Relaxed structures from a DFT study of Ru2Al3 (I4/mmm); Os2Al3-type structure, in tension along [110]

They can include metastable forms, forms that only their symmetry keeps from distorting, and reference structures, such as a clean host or a free molecule. Many lattices were held, and may come from another functional.

The crystal (Ru2Al3), relaxed in r2SCAN with its tensile strain held at 1% and its other strains free:
{"group": "Fmmm", "cell": {"a": 4.342, "b": 4.393, "c": 14.222}, "sites": [["Al", "4a", 0, 0, 0], ["Al", "8i", 0, 0, 0.1942], ["Ru", "8i", 0, 0, 0.3939]]}

The crystal (Ru2Al3), relaxed in r2SCAN with its tensile strain held at 2.5% and its other strains free:
{"group": "Fmmm", "cell": {"a": 4.332, "b": 4.458, "c": 14.163}, "sites": [["Al", "4a", 0, 0, 0], ["Al", "8i", 0, 0, 0.1945], ["Ru", "8i", 0, 0, 0.3936]]}

The crystal (Ru2Al3), relaxed in r2SCAN with its tensile strain held at 5% and its other strains free:
{"group": "Fmmm", "cell": {"a": 4.316, "b": 4.567, "c": 14.085}, "sites": [["Al", "4a", 0, 0, 0], ["Al", "8i", 0, 0, 0.195], ["Ru", "8i", 0, 0, 0.3933]]}

The crystal (Ru2Al3), relaxed in r2SCAN with its tensile strain held at 7.5% and its other strains free:
{"group": "Fmmm", "cell": {"a": 4.3, "b": 4.676, "c": 14.024}, "sites": [["Al", "4a", 0, 0, 0], ["Al", "8i", 0, 0, 0.1954], ["Ru", "8i", 0, 0, 0.393]]}

The crystal (Ru2Al3), relaxed in r2SCAN with its tensile strain held at 10% and its other strains free:
{"group": "Fmmm", "cell": {"a": 4.282, "b": 4.785, "c": 13.981}, "sites": [["Al", "4a", 0, 0, 0], ["Al", "8i", 0, 0, 0.1958], ["Ru", "8i", 0, 0, 0.3929]]}

The crystal (Ru2Al3), relaxed in r2SCAN with its tensile strain held at 12.5% and its other strains free:
{"group": "Fmmm", "cell": {"a": 4.262, "b": 4.893, "c": 13.954}, "sites": [["Al", "4a", 0, 0, 0], ["Al", "8i", 0, 0, 0.1963], ["Ru", "8i", 0, 0, 0.3929]]}

The crystal (Ru2Al3), relaxed in r2SCAN with its tensile strain held at 15% and its other strains free:
{"group": "Fmmm", "cell": {"a": 4.247, "b": 5.002, "c": 13.929}, "sites": [["Al", "4a", 0, 0, 0], ["Al", "8i", 0, 0, 0.1967], ["Ru", "8i", 0, 0, 0.3929]]}

The crystal (Ru2Al3), relaxed in r2SCAN with its tensile strain held at 17.5% and its other strains free:
{"group": "Fmmm", "cell": {"a": 4.232, "b": 5.111, "c": 13.914}, "sites": [["Al", "4b", 0, 0, 0.5], ["Al", "8i", 0, 0, 0.3029], ["Ru", "8i", 0, 0, 0.1071]]}

The crystal (Ru2Al3), relaxed in r2SCAN with its tensile strain held at 20% and its other strains free:
{"group": "Fmmm", "cell": {"a": 4.218, "b": 5.22, "c": 13.902}, "sites": [["Al", "4a", 0, 0, 0], ["Al", "8i", 0, 0, 0.1975], ["Ru", "8i", 0, 0, 0.3929]]}

The crystal (Ru2Al3), relaxed in r2SCAN with its tensile strain held at 22.5% and its other strains free:
{"group": "Fmmm", "cell": {"a": 4.209, "b": 5.328, "c": 13.885}, "sites": [["Al", "4a", 0, 0, 0], ["Al", "8i", 0, 0, 0.1978], ["Ru", "8i", 0, 0, 0.3929]]}

The crystal (Ru2Al3), relaxed in r2SCAN with its tensile strain held at 27.5% and its other strains free:
{"group": "Fmmm", "cell": {"a": 4.192, "b": 5.546, "c": 13.857}, "sites": [["Al", "4a", 0, 0, 0], ["Al", "8i", 0, 0, 0.1983], ["Ru", "8i", 0, 0, 0.3928]]}

The crystal (Ru2Al3), relaxed in r2SCAN with its tensile strain held at 30% and its other strains free:
{"group": "Fmmm", "cell": {"a": 4.183, "b": 5.655, "c": 13.84}, "sites": [["Al", "4a", 0, 0, 0], ["Al", "8i", 0, 0, 0.1986], ["Ru", "8i", 0, 0, 0.3928]]}

The crystal (Ru2Al3), relaxed in r2SCAN with its tensile strain held at 25% and its other strains free:
{"group": "Fmmm", "cell": {"a": 4.2, "b": 5.437, "c": 13.869}, "sites": [["Al", "4a", 0, 0, 0], ["Al", "8i", 0, 0, 0.1981], ["Ru", "8i", 0, 0, 0.3929]]}

The crystal (Ru2Al3), relaxed in PBEsol with its tensile strain held at 1% and its other strains free:
{"group": "Fmmm", "cell": {"a": 4.341, "b": 4.392, "c": 14.207}, "sites": [["Al", "4a", 0, 0, 0], ["Al", "8i", 0, 0, 0.194], ["Ru", "8i", 0, 0, 0.3941]]}

The crystal (Ru2Al3), relaxed in PBEsol with its tensile strain held at 2.5% and its other strains free:
{"group": "Fmmm", "cell": {"a": 4.331, "b": 4.457, "c": 14.145}, "sites": [["Al", "4a", 0, 0, 0], ["Al", "8i", 0, 0, 0.1943], ["Ru", "8i", 0, 0, 0.3939]]}

The crystal (Ru2Al3), relaxed in PBEsol with its tensile strain held at 5% and its other strains free:
{"group": "Fmmm", "cell": {"a": 4.314, "b": 4.566, "c": 14.067}, "sites": [["Al", "4a", 0, 0, 0], ["Al", "8i", 0, 0, 0.1948], ["Ru", "8i", 0, 0, 0.3936]]}

The crystal (Ru2Al3), relaxed in PBEsol with its tensile strain held at 7.5% and its other strains free:
{"group": "Fmmm", "cell": {"a": 4.297, "b": 4.674, "c": 14.004}, "sites": [["Al", "4a", 0, 0, 0], ["Al", "8i", 0, 0, 0.1953], ["Ru", "8i", 0, 0, 0.3933]]}

The crystal (Ru2Al3), relaxed in PBEsol with its tensile strain held at 10% and its other strains free:
{"group": "Fmmm", "cell": {"a": 4.276, "b": 4.783, "c": 13.968}, "sites": [["Al", "4a", 0, 0, 0], ["Al", "8i", 0, 0, 0.1957], ["Ru", "8i", 0, 0, 0.3934]]}

The crystal (Ru2Al3), relaxed in PBEsol with its tensile strain held at 12.5% and its other strains free:
{"group": "Fmmm", "cell": {"a": 4.26, "b": 4.892, "c": 13.931}, "sites": [["Al", "4a", 0, 0, 0], ["Al", "8i", 0, 0, 0.1963], ["Ru", "8i", 0, 0, 0.3933]]}

The crystal (Ru2Al3), relaxed in PBEsol with its tensile strain held at 15% and its other strains free:
{"group": "Fmmm", "cell": {"a": 4.245, "b": 5.0, "c": 13.909}, "sites": [["Al", "4a", 0, 0, 0], ["Al", "8i", 0, 0, 0.1966], ["Ru", "8i", 0, 0, 0.3933]]}

The crystal (Ru2Al3), relaxed in PBEsol with its tensile strain held at 17.5% and its other strains free:
{"group": "Fmmm", "cell": {"a": 4.23, "b": 5.109, "c": 13.887}, "sites": [["Al", "4a", 0, 0, 0], ["Al", "8i", 0, 0, 0.1971], ["Ru", "8i", 0, 0, 0.3933]]}

The crystal (Ru2Al3), relaxed in PBEsol with its tensile strain held at 20% and its other strains free:
{"group": "Fmmm", "cell": {"a": 4.218, "b": 5.218, "c": 13.881}, "sites": [["Al", "4a", 0, 0, 0], ["Al", "8i", 0, 0, 0.1974], ["Ru", "8i", 0, 0, 0.3934]]}

The crystal (Ru2Al3), relaxed in PBEsol with its tensile strain held at 22.5% and its other strains free:
{"group": "Fmmm", "cell": {"a": 4.209, "b": 5.326, "c": 13.846}, "sites": [["Al", "4a", 0, 0, 0], ["Al", "8i", 0, 0, 0.1979], ["Ru", "8i", 0, 0, 0.3932]]}

The crystal (Ru2Al3), relaxed in PBEsol with its tensile strain held at 25% and its other strains free:
{"group": "Fmmm", "cell": {"a": 4.2, "b": 5.435, "c": 13.846}, "sites": [["Al", "4a", 0, 0, 0], ["Al", "8i", 0, 0, 0.198], ["Ru", "8i", 0, 0, 0.3934]]}

The crystal (Ru2Al3), relaxed in PBEsol with its tensile strain held at 30% and its other strains free:
{"group": "Fmmm", "cell": {"a": 4.186, "b": 5.653, "c": 13.808}, "sites": [["Al", "4a", 0, 0, 0], ["Al", "8i", 0, 0, 0.1987], ["Ru", "8i", 0, 0, 0.3934]]}

The crystal (Ru2Al3), relaxed in PBEsol with its tensile strain held at 32.5% and its other strains free:
{"group": "Fmmm", "cell": {"a": 4.183, "b": 5.761, "c": 13.786}, "sites": [["Al", "4a", 0, 0, 0], ["Al", "8i", 0, 0, 0.1989], ["Ru", "8i", 0, 0, 0.3934]]}

The crystal (Ru2Al3), relaxed in PBEsol with its tensile strain held at 27.5% and its other strains free:
{"group": "Fmmm", "cell": {"a": 4.194, "b": 5.544, "c": 13.822}, "sites": [["Al", "4a", 0, 0, 0], ["Al", "8i", 0, 0, 0.1984], ["Ru", "8i", 0, 0, 0.3933]]}

The crystal (Ru2Al3), relaxed in RPBE with its tensile strain held at 1% and its other strains free:
{"group": "Fmmm", "cell": {"a": 4.403, "b": 4.455, "c": 14.394}, "sites": [["Al", "4b", 0, 0, 0.5], ["Al", "8i", 0, 0, 0.3058], ["Ru", "8i", 0, 0, 0.1063]]}

The crystal (Ru2Al3), relaxed in RPBE with its tensile strain held at 2.5% and its other strains free:
{"group": "Fmmm", "cell": {"a": 4.392, "b": 4.521, "c": 14.333}, "sites": [["Al", "4a", 0, 0, 0], ["Al", "8i", 0, 0, 0.1945], ["Ru", "8i", 0, 0, 0.3935]]}

The crystal (Ru2Al3), relaxed in RPBE with its tensile strain held at 5% and its other strains free:
{"group": "Fmmm", "cell": {"a": 4.376, "b": 4.631, "c": 14.254}, "sites": [["Al", "4b", 0, 0, 0.5], ["Al", "8i", 0, 0, 0.305], ["Ru", "8i", 0, 0, 0.1069]]}

The crystal (Ru2Al3), relaxed in RPBE with its tensile strain held at 7.5% and its other strains free:
{"group": "Fmmm", "cell": {"a": 4.357, "b": 4.741, "c": 14.198}, "sites": [["Al", "4b", 0, 0, 0.5], ["Al", "8i", 0, 0, 0.3045], ["Ru", "8i", 0, 0, 0.1071]]}

The crystal (Ru2Al3), relaxed in RPBE with its tensile strain held at 10% and its other strains free:
{"group": "Fmmm", "cell": {"a": 4.334, "b": 4.851, "c": 14.162}, "sites": [["Al", "4a", 0, 0, 0], ["Al", "8i", 0, 0, 0.196], ["Ru", "8i", 0, 0, 0.393]]}

The crystal (Ru2Al3), relaxed in RPBE with its tensile strain held at 12.5% and its other strains free:
{"group": "Fmmm", "cell": {"a": 4.316, "b": 4.962, "c": 14.13}, "sites": [["Al", "4b", 0, 0, 0.5], ["Al", "8i", 0, 0, 0.3035], ["Ru", "8i", 0, 0, 0.1071]]}

The crystal (Ru2Al3), relaxed in RPBE with its tensile strain held at 15% and its other strains free:
{"group": "Fmmm", "cell": {"a": 4.302, "b": 5.072, "c": 14.107}, "sites": [["Al", "4a", 0, 0, 0], ["Al", "8i", 0, 0, 0.1969], ["Ru", "8i", 0, 0, 0.3929]]}

The crystal (Ru2Al3), relaxed in RPBE with its tensile strain held at 17.5% and its other strains free:
{"group": "Fmmm", "cell": {"a": 4.288, "b": 5.182, "c": 14.087}, "sites": [["Al", "4a", 0, 0, 0], ["Al", "8i", 0, 0, 0.1973], ["Ru", "8i", 0, 0, 0.3929]]}

The crystal (Ru2Al3), relaxed in RPBE with its tensile strain held at 20% and its other strains free:
{"group": "Fmmm", "cell": {"a": 4.275, "b": 5.293, "c": 14.075}, "sites": [["Al", "4a", 0, 0, 0], ["Al", "8i", 0, 0, 0.1977], ["Ru", "8i", 0, 0, 0.3929]]}

The crystal (Ru2Al3), relaxed in RPBE with its tensile strain held at 22.5% and its other strains free:
{"group": "Fmmm", "cell": {"a": 4.266, "b": 5.403, "c": 14.052}, "sites": [["Al", "4a", 0, 0, 0], ["Al", "8i", 0, 0, 0.1981], ["Ru", "8i", 0, 0, 0.3929]]}

The crystal (Ru2Al3), relaxed in RPBE with its tensile strain held at 27.5% and its other strains free:
{"group": "Fmmm", "cell": {"a": 4.251, "b": 5.623, "c": 14.014}, "sites": [["Al", "4a", 0, 0, 0], ["Al", "8i", 0, 0, 0.1988], ["Ru", "8i", 0, 0, 0.3928]]}

The crystal (Ru2Al3), relaxed in RPBE with its tensile strain held at 30% and its other strains free:
{"group": "Fmmm", "cell": {"a": 4.243, "b": 5.734, "c": 14.016}, "sites": [["Al", "4a", 0, 0, 0], ["Al", "8i", 0, 0, 0.1988], ["Ru", "8i", 0, 0, 0.3929]]}

The crystal (Ru2Al3), relaxed in RPBE with its tensile strain held at 32.5% and its other strains free:
{"group": "Fmmm", "cell": {"a": 4.239, "b": 5.844, "c": 13.998}, "sites": [["Al", "4a", 0, 0, 0], ["Al", "8i", 0, 0, 0.199], ["Ru", "8i", 0, 0, 0.3929]]}

The crystal (Ru2Al3), relaxed in RPBE with its tensile strain held at 25% and its other strains free:
{"group": "Fmmm", "cell": {"a": 4.258, "b": 5.513, "c": 14.04}, "sites": [["Al", "4a", 0, 0, 0], ["Al", "8i", 0, 0, 0.1984], ["Ru", "8i", 0, 0, 0.3929]]}
